Simulation summary

Task: estimate the GGA-PBEsol result for B2 AuMg (cell and coordinates from the r²SCAN meta-GGA).
Answer: product ρλ of resistivity and mean free path (constant mean free path) 8.76 ×10⁻¹⁶ Ω m²

Q: What does r²SCAN give for an O atom (bonded to 4 In; 3.50 Å from the defect) at interstitial H (charge -1; as H on metal; nearest metals In at 1.8 Å, In at 2.0 Å, In at 2.5 Å, In at 3.3 Å and In at 3.7 Å) in non-crystalline In2O3 (remark: such values missed their lab check; a learned potential made the glass; usually not the lowest form at this charge; the sign means little, as η is near 1)?
A: The quadrupole coupling C_Q of ¹⁷O is 1.93 MHz and the field-gradient asymmetry η is 0.90.

Task: estimate the r2SCAN-D4//rev-vdW-DF2 result for the vaporization of 1/2 In2I6(s) as InI3(g) (molecular crystal, space group P21/c, Z = 2 in the primitive cell, hypothetical structure based on the Ga analogue) (remark: the same calculation in rev-vdW-DF2 missed its lab check on differences between like compounds; the real compound may be bridged, and far less volatile).
Answer: static sublimation energy (no vibrations) 101.7 kJ/mol and sublimation enthalpy at 298 K 96.8 kJ/mol

Task: estimate the r2SCAN-D4/SMD//B3LYP-D4 result for the oxidation of the Ge–H bond in the Ge cluster model Ge(GeH3)F2-H by peracetic acid in aqueous solution (extra explicit H2O: 3, etchant: 1 mol/L, mechanism: one-step oxidation) (remark: this method missed its lab check).
Answer: Gibbs energy of the reactant complex relative to the separated reactants (25 °C) 22.5 kJ/mol, Gibbs energy of the transition state relative to the separated reactants (2 Ge-O bonds form, H-O forms, Ge-H breaks, O-O breaks and 2 H transfers, 25 °C) 66.1 kJ/mol and Gibbs energy of the product complex relative to the separated reactants (25 °C) -364.9 kJ/mol

Task: estimate the rev-vdW-DF2 result for CH3Cl* → CH3* + Cl* on the Al-terminated RuAl(100) surface (remark: this method missed its lab check).
Answer: activation barrier from the adsorbed reactant 0.32 eV and energy of the transition state relative to the gas-phase reactant -0.05 eV

Q: What does harmonic transition-state theory on r2SCAN+rVV10//rev-vdW-DF2 give for the surface reaction BH_ad → B_ad + H_ad on Mo(110) in the presence of 8.9 preadsorbed Cl per nm² (1.12 nm² of surface per periodic cell) (remark: the same calculation in rev-vdW-DF2 missed its lab check on clean surfaces' barriers; the barrier may be too high, as the path starts above the reactants' lowest state; the layer rearranges into a higher form than its reference, and a lower one may exist)?
A: The log10 of the forward rate constant in s⁻¹ (200 °C) is 2.4, the log10 of the forward rate constant in s⁻¹ (300 °C) is 4.3 and the log10 of the forward rate constant in s⁻¹ (400 °C) is 5.5.

Q: What does r2SCAN+rVV10//rev-vdW-DF2 give for the reaction CH3NH* → CH2NH* + H* on W(110) (remark: the same calculation in rev-vdW-DF2 missed its lab check)?
A: The activation barrier from the adsorbed reactant is 0.60 eV.

Q: What does HSE06 on r2SCAN geometries give for an O atom (bonded to 3 Ga; to 4 Ga without the defect; 2.34 Å from the defect) at an O vacancy holding one H (charge +1; as H on metal; the missing O was bonded to 2 Ga and 2 Zn; nearest metals Ga at 1.9 Å, Zn at 2.0 Å, Zn at 2.3 Å, Ga at 2.4 Å and Ga at 3.2 Å) in amorphous Ga-Zn mixed oxide with a molar Ga-to-Zn ratio of 5:1 (remark: such values missed their lab check; a learned potential made the glass)?
A: The quadrupole coupling C_Q of ¹⁷O is 5.75 MHz.

Task: estimate the PBEsol (partly with r2SCAN force constants) + T-matrix result for Ag on Mg's site in MgO [Fm-3m] (charge -1) (remark: not checked against measurements; the defect's scattering is probably a little low; a weak resonance can come from the cell's size).
Answer: resonant phonon-scattering frequency 3.1 THz

Q: What does r²SCAN give for interstitial H in amorphous In-Ga-Zn oxide (In:Ga:Zn = 5:1:6) (charge -1, with H bonded to Zn at 1.63 Å, Zn at 1.86 Å, In at 2.01 Å, Zn at 2.16 Å, and 2.38 Å from the nearest O) (remark: a learned potential made the glass; this method's wavenumbers just missed their lab check)?
A: The highest harmonic wavenumber of H is 1605 cm-1 and the Bader charge of H is -0.47 e.

Q: What does ωB97X-D3(BJ) give for the transition state of the gas-phase reaction Ru(tmm)(CO)2 + C6H5OH → RuH(OC6H5)(tmm)(CO)2 (singlet path; second reactant: a molecular model of a phenolic hydroxyl; surface modeled: an oxidised carbon mask, or a resist; tmm: trimethylenemethane)?
A: The magnitude of the imaginary frequency is 861 cm-1, the C-H distance (additional bond between the two reactants) is 1.92 Å, the C-H Mayer bond order (additional bond between the two reactants) is 0.14 and the total Hirshfeld charge on the first reactant's atoms is 0.27 e.

Task: estimate the HSE06 on r2SCAN geometries result for an O atom (bonded to 1 In and 2 Zn; 2.42 Å from the defect) at an O vacancy holding one H (charge -1; as H on metal; the missing O was bonded to 2 In and 2 Zn; nearest metals Zn at 1.6 Å, In at 1.9 Å, Zn at 2.3 Å, In at 2.8 Å and Zn at 3.5 Å) in amorphous 1:1:2 indium-gallium-zinc oxide (remark: such values missed their lab check; a learned potential made the glass; metals trap two of the electrons, and in HSE06 such forms are almost never as stable as charge +1).
Answer: quadrupole coupling C_Q of ¹⁷O 4.09 MHz